First-principles data

When Si on Zr's site next to interstitial H in monoclinic ZrO2 in P21/c (charge 0, spin 1/2, about C1 symmetry) is calculated with PBEsol on HSE06 geometries (remark: this charge is never the stable one), the integrated spin density summed over all H sites is 0.21 electrons, the integrated spin density summed over all O sites is 0.37 electrons, the integrated spin density summed over all Si sites is 0.36 electrons and the integrated spin density summed over all Zr sites is 0.05 electrons.
When H_i-Sr_Hf in ordered Hf0.5Zr0.5O2 in Pc, No. 7 (polar orthorhombic, layer-by-layer Hf/Zr ordering on (001), defect charge 0, total spin 1/2, defect point group ≈ C1) is calculated with r²SCAN on HSE06 geometries (remark: this charge is never the stable one), the integrated spin density summed over all H sites is 0.00 electrons, the integrated spin density summed over all Hf sites is -0.02 electrons, the integrated spin density summed over all O sites is 1.00 electrons, the integrated spin density summed over all Sr sites is 0.02 electrons and the integrated spin density summed over all Zr sites is -0.01 electrons.